formula & case & theory & remark & initial-state Bader charge of O (no core hole) [e] & Bader charge on core-ionised O, counting the hole's positive charge [e] \\
\hline
bare wurtzite ZnO(10-10) & surface O atom (bonded to 4 Zn; 0.2 Å below the adsorbate-free surface's top heavy atom) beside reacted SiH2I2 (split into H2ISi (on O and Zn) and I (on Zn)), coverage 0.75 per nm² & r2SCAN on r2SCAN+rVV10 geometries & other products may be lower & -1.27 & -0.80 \\